According to r²SCAN, MnWO₄ in P2/c has a rigidity modulus of 56 GPa and a Young's modulus of elasticity of 149 GPa.
According to r²SCAN, NaLa₂Sb₃O₁₁ in Pn-3 has a rigidity modulus of 59 GPa and a Young's modulus of elasticity of 152 GPa.
At the r²SCAN+rVV10 level, InGa₂Sb₃ in Cc shows a rigidity modulus of 30 GPa and a Young's modulus of elasticity of 75 GPa.
According to r²SCAN, AgHgCdGaS₄ in Pc has a rigidity modulus of 18 GPa and a Young's modulus of elasticity of 49 GPa.
At the r²SCAN+rVV10 level, NaMg₂Al₂SbTe₄ in C2 shows a rigidity modulus of 13 GPa and a Young's modulus of elasticity of 35 GPa.
According to r²SCAN+U, Fe2AlV3O12 in Cmcm has a rigidity modulus of 62 GPa and a Young's modulus of elasticity of 157 GPa.
At the r²SCAN+rVV10 level, ZnGeP2 in R3m shows a rigidity modulus of 43 GPa and a Young's modulus of elasticity of 110 GPa.
At the r²SCAN+rVV10 level, K₂Ba₂Te₃ in P2₁3 shows a rigidity modulus of 16 GPa and a Young's modulus of elasticity of 40 GPa.
According to r²SCAN, LN-type ZnSnO₃ has a rigidity modulus of 84 GPa and a Young's modulus of elasticity of 221 GPa.
According to r²SCAN+rVV10, NH₄KC₂O₄·H₂O in P-1 has a rigidity modulus of 8 GPa and a Young's modulus of elasticity of 22 GPa.
At the r²SCAN+rVV10 level, BaLaSb in I4/mmm shows a rigidity modulus of 17 GPa and a Young's modulus of elasticity of 44 GPa.
According to r²SCAN+rVV10, Y₄C₃ in I-43d has a rigidity modulus of 33 GPa and a Young's modulus of elasticity of 89 GPa.